formula  system  functional  remark  result
parallel bilayer of ZrS2 on H-MoTe2 in AbA AbC stacking  sites lettered from the bottom, anions in capitals, strained to a common lattice  optB86b-vdW  not checked against measurements; rough, as the gap is nearly or fully closed  electrostatic potential jump from the vacuum below to the vacuum above -488.0 mV
a parallel bilayer of MoS2 in AbA BcB stacking  at -4% biaxial strain, sites lettered from the bottom, anions in capitals  optB86b-vdW  not checked against measurements  electrostatic potential jump from the vacuum below to the vacuum above -44.8 mV; rigid-layer shear mode frequency 20.8 cm-1; ω_LBM (rigid layers) 35.4 cm-1; splitting between the two highest valence bands at K 48 meV; change in average atomic-site electrostatic potential from the bottom layer to the top layer -42.2 mV
anti-aligned PtSe2-on-HfS2 bilayer in the AbC BaC registry  sites lettered from the bottom, anions in capitals, strained to a common lattice  optB86b-vdW  not checked against measurements  electrostatic potential jump from the vacuum below to the vacuum above -114.9 mV; rigid-layer shear mode frequency 11.5 cm-1; ω_LBM (rigid layers) 26.1 cm-1
bilayer of MoSSe (Se-Mo-S from the bottom) on MoSe2 midway between AbA BcB and AbA CaC stacking  sites lettered from the bottom, anions in capitals, strained to a common lattice  optB86b-vdW  not checked against measurements  electrostatic potential jump from the vacuum below to the vacuum above -742.0 mV